Calculated properties

Q: What does r²SCAN+rVV10 give for a free-standing (10-10) film of 10 cation layers cut from α (corundum, R-3c) Ga2O3 (indexed on a 5.0 × 5.0 × 13.4 Å cell, with 3 H2O taken up on each face per 67 Å² cell) (remark: not checked against measurements)?
A: The mean bond length of surface oxygen with 2 cation neighbours is 1.83 Å, the average q_Bader of surface O bound to 2 cations is -1.23 e, the mean bond length of surface oxygen with 3 cation neighbours is 1.95 Å, the average q_Bader of surface O bound to 3 cations is -1.29 e, the mean OH–cation bond distance for surface OH with 1 cation neighbour is 1.90 Å and the average q_Bader of surface OH bound to 1 cation is -0.68 e.

Q: What does r²SCAN+rVV10 give for a free-standing (110) film of 2 cation layers cut from tetragonal (P42/nmc) HfO2 (indexed on a 3.6 × 3.6 × 5.2 Å cell, in-plane lattice relaxed, with areas as cut, bare) (remark: not checked against measurements; the film left that phase as it relaxed, and what it became depends on the search)?
A: The mean bond length of surface oxygen with 2 cation neighbours is 1.95 Å, the average q_Bader of surface O bound to 2 cations is -1.22 e, the mean bond length of surface oxygen with 4 cation neighbours is 2.21 Å and the average q_Bader of surface O bound to 4 cations is -1.37 e.